Simulation summary

r2SCAN, from the Fermi surface predicts that orthorhombic BaBi$_2$Pd (Cmcm, orthorhombic) has a mean plasma frequency of 3.35 eV. r2SCAN, from the Fermi surface predicts that orthorhombic NPbSr$_2$ (Cmcm, orthorhombic) has a mean plasma frequency of 3.67 eV. r2SCAN+rVV10, from the Fermi surface predicts that tetragonal Ga$_3$Ti$_2$ (P4/m, tetragonal) has a mean plasma frequency of 3.61 eV. r2SCAN+rVV10, from the Fermi surface gives orthorhombic GeIr$_2$Lu$_2$ (Immm, orthorhombic) a mean plasma frequency of 4.59 eV.